Calculated properties

When Ga2InN3 in Imm2, #44 (+2% (100) biaxial strain, out-of-plane dimension fixed) is calculated with DFT-r2SCAN, the strain energy per atom is 12.68 meV atom⁻¹ and the mean in-plane stress σ_∥ (positive = tensile) is 7.903 GPa.
When GaB2N2Sb in P3m1, #156 is calculated with rVV10, the calculated band gap is 0.00 eV.
When CdSc2O4 in R3m, #160 is calculated with TM, the mean atomic volume is 13.5 Å^3/atom.
When AlAu3 in P-6m2, #187 is calculated with WC, the mean atomic volume is 16.9 Å^3/atom.